With HSE, we obtain for a (1 0 0) slab of Mg4MnSTe4 (No. 82) (14.7 Å film) an ionization potential (IP) of 5.64 eV.
With Stillinger-Weber (force field), we obtain for ordered ZnTe0.25S0.25Se0.5 (No. 6) an aggregate shear-wave velocity V_S of 2.595 km s⁻¹ and a Debye temperature Θ_D from the average sound velocity of 301.4 K.
With r²SCAN, we obtain for a neutral interstitial B atom in Ta3W2Mo2P7 (No. 156) (42-atom cell) an electronic DOS in a window of about ±0.4 eV centered on the Fermi energy of 0.369 states/eV per atom.
With GGA-PBEsol, we obtain for Zr3Zn4In2 (C2/m) an electronic DOS in a window of about ±0.2 eV centered on the Fermi energy of 0.452 states/eV per atom, a G_VRH of 72.11 GPa, a polycrystalline Young's modulus (Hill) of 177.7 GPa, a Hill-averaged Poisson ratio of 0.232, an isotropic aggregate V_P of 5.164 km s⁻¹ and an aggregate shear-wave velocity V_S of 3.050 km s⁻¹.
With N12, we obtain for a neutral Ag vacancy (site 2 of 2) in Pd12Ag3Cu (P4/mmm) (32-atom cell, from the pure elements) (remark: doubtful: it includes the strain energy of another functional's geometry) a defect formation enthalpy ΔH_f of 1.82 eV.
Calculations on Rb2SnBrCl5 (No. 107) with GGA-PBEsol yield a Γ-point frequency of the computational cell's topmost phonon branch of 295.9 cm-1 and an E_mix (ref. Rb2SnBr6 and Rb2SnCl6, both Fm-3m) of 2.701 meV/atom.
Calculations on a neutral vacant Ge site in Zr2RuGe2 (No. 127) (30-atom cell, from the pure elements) with r²SCAN yield a defect formation enthalpy ΔH_f of 3.31 eV.
Calculations on Si substituting for Al (next to 4 Al and 8 Ti) in Ti3TaAl4 (P4/mmm) (1 in 16) with GGA-PBEsol yield a substitutional energy of -0.57 eV.
With HSE, we obtain for PtSnTe (No. 29) a calculated E_g^dir of 0.384 eV.
Calculations on C substituting for P in MgPt5P (P4/mmm) (1 in 4) with DFT-LDA yield an electronic DOS in a window of about ±0.4 eV centered on the Fermi energy of 0.484 states/eV per atom.
With DFT-LDA, we obtain for a sheet of Ga2SeS (P2/m) (2 layers) an electron affinity (EA) of 4.31 eV.
With r²SCAN, we obtain for Ga replacing Ni in L12 PtNi3 (1 in 24) an a-axis lattice constant of 3.632 Å, a mean dopant–neighbour distance over the 12 closest atoms of 2.592 Å and an atomic volume change ΔΩ/Ω_0 of 0.735 %.
With HSE, we obtain for Zn substituting for Mg in MgIn8 (I4/mmm) (1 in 4) (remark: doubtful: it includes the strain energy of another functional's geometry) a substitutional energy of 0.50 eV.
With rev-vdW-DF2, we obtain for In2Se5 (C2/m) an atomic volume of 27.4 A^3/atom.
Calculations on a (10-10) slab of Zr6CuAs2 (No. 189) (6.4 Å film) with r²SCAN+SOC (remark: doubtful: it includes the strain energy of another functional's geometry) yield a surface energy per unit area of 1.77 J/m2.
Calculations on TaSe2 (No. 166) with r²SCAN+D3(BJ) yield an electronic DOS in a window of about ±0.2 eV centered on the Fermi energy of 0.530 states/eV per atom and a mean Fermi speed of 5.054 10⁵ m/s.
With WC, we obtain for I substituting for Te in AgCuGa2Se2Te2 (C2) (1 in 10) a calculated electronic gap between occupied and empty levels of 0.000 eV.
With HISS, we obtain for the (010) surface of CaYO2Cl (C2/m) (3.9 Å film) a calculated band-gap energy of 5.52 eV.
Calculations on the (001) surface of ZrMoSi (Pnma) (8.2 Å film) with GGA-PBEsol yield an electronic DOS in a window of about ±0.2 eV centered on the Fermi energy of 0.679 states/eV per atom.
With GGA-PBEsol, we obtain for a (0001) slab of Fe6Ga (No. 166) (11.4 Å film) an electronic DOS in a window of about ±0.2 eV centered on the Fermi energy of 1.018 states/eV per atom, a spin polarization near E_F of -20.59 % and a largest local magnetic moment (spin contribution) of 2.927 μ_B.
With r²SCAN, we obtain for Ga2V2O7 (No. 12) an atomic volume of 11.5 A^3/atom.
With HSE, we obtain for MgCd5Te6 (No. 3) a calculated widest gap in the density of states around E_F of 1.771 eV and a calculated electronic gap between occupied and empty levels of 1.771 eV.
Calculations on Zn replacing Si in NpPd2Si2 (No. 139) (1 in 10) with r²SCAN (remark: not the ground state; doubtful: it includes the strain energy of another functional's geometry) yield a substitutional energy of 1.03 eV.
With vdW-DF-C09, we obtain for O replacing F in K5H4F (No. 71) (1 in 5) a calculated widest gap in the density of states around E_F of 3.498 eV and a calculated electronic gap between occupied and empty levels of 0.027 eV.
Calculations on Ga replacing Sn in CaMn2SnO6 (No. 146) (1 in 4) with HSE yield a calculated electronic gap between occupied and empty levels of 0.000 eV, a net magnetic moment of the simulation cell (spin only) of 31 μ_B and a largest local magnetic moment (spin contribution) of 4.290 μ_B.
With optB88-vdW, we obtain for MgLa3Al2 (No. 164) an electronic DOS in a window of about ±0.4 eV centered on the Fermi energy of 0.801 states/eV per atom.
With MACE-MPA-0 (machine-learned potential), we obtain for Hg substituting for Cu (site 1 of 2) in Cu2InAlS3Se (P1) (1 in 8) a substitutional energy of 0.97 eV.
Calculations on Hf2TaAu (No. 123) with PET-MAD-S 1.6 (machine-learned potential) (remark: doubtful: it relaxed to a cell whose proportions differ from the given one's by over 8%) yield a lowest optical phonon frequency at Γ (imaginary shown as negative) of 91.49 cm-1.
With MS-B86bl, we obtain for a (0001) slab of Mn3N2 (No. 167) (6.8 Å film) a calculated band-gap energy of 0.00 eV.
With optPBE-vdW, we obtain for Pb2Sn2S3Te (P-1) (remark: doubtful: it includes the strain energy of another functional's geometry) a ΔE_f of -0.53 eV atom⁻¹.
With r²SCAN, we obtain for a neutral vacant Cu site in ZrCuSn (No. 186) (36-atom cell) a mean outward relaxation of the nearest neighbours around the defect of -0.067 Å and a maximum host-atom displacement Δr_max of 0.106 Å.
Calculations on the (110) surface of SrMg4 (I4/m) (10.2 Å film) with HSE (remark: doubtful: it includes the strain energy of another functional's geometry) yield a surface energy per unit area of 0.65 J/m2.